Hg2SnSiP4 (No. 82)
functional: LDA
remark: doubtful: it includes the strain energy of another functional's geometry
formation energy from the elements: -0.05 eV/atom

Cs2GeS3 (No. 12)
functional: r²SCAN+D3(BJ)-ATM
remark: doubtful: it includes the strain energy of another functional's geometry
formation energy from the elements: -1.21 eV/atom

rock-salt sodium fluoride, -1.5% biaxial strain in the (111) plane
functional: PBEsol
strain energy: 2.034 meV atom⁻¹
average in-plane stress (σxx + σyy)/2 (tensile > 0): -1.498 GPa

Sc2InY2N5 (No. 12)
functional: PET-OMAD-S (machine-learned potential)
lowest zone-center optical phonon frequency (negative if imaginary): 99.49 cm-1
κl,avg (300 K): 6.030 W m-1 K-1
orientation-averaged phonon thermal conductivity at room temperature for isotopically pure material: 6.032 W m-1 K-1

Zn2InGa (No. 123)
functional: SevenNet-l3i5 (machine-learned potential)
remark: without LO-TO splitting
highest Γ-point phonon frequency: 110 cm-1

YSc2In3Se6 (No. 12)
functional: r²SCAN+SOC
formation energy from the elements: -1.41 eV/atom

AlGaSe5 (I-4)
functional: TM
formation energy from the elements: -0.49 eV/atom

Nb3Ru6Mn2Fe (No. 71)
functional: PET-OMat-S (machine-learned potential)
average volume per atom: 14.9 Å³/atom

BaRhO6I (P312), +6.75% shear strain between [11-20] and [0001]
functional: PBEsol+DMFT
calculated bandgap energy: 2.40 eV

Rb2LiIrI5Br (No. 8)
functional: r2SCAN
mean separation ⟨d⟩ between bromine and its 2 closest neighbors: 2.564 Å
mean separation ⟨d⟩ between iodine and its 2 closest neighbors: 2.839 Å

AlPd3 (No. 221)
functional: HSE06
calculated bandgap energy: 0.00 eV

CsRb2KS2 (No. 115)
functional: rev-vdW-DF2
calculated bandgap energy: 1.79 eV

K3F2Br (No. 71), +4.5% uniaxial strain along [100]
functional: SG4
ε(0): 7.1

Cd3ZnSe4 (No. 160)
functional: r2SCAN
remark: doubtful
lattice contribution to the c-axis thermal conductivity at room temperature: 4.254 W m-1 K-1

In4GaP5 (No. 82), -4.5% uniaxial strain along [100]
functional: MACE-MPA-0 (machine-learned potential)
remark: without LO-TO splitting
highest Γ-point phonon frequency: 332 cm-1

Zr3PbO8 (I-42m)
functional: r2SCAN
ε(0): 74.7